Calculated properties

Calculations on the (0001) surface of Ba3RuN3 in P63/m (10.9 Å film) with HISS yield a valence band maximum below the vacuum level of 2.26 eV.

With r2SCAN+D3(BJ)-ATM, we obtain for the (100) surface of tetragonal zircon BiVO4 in I41/amd (7.3 Å film) a surface energy σ of 0.45 J/m².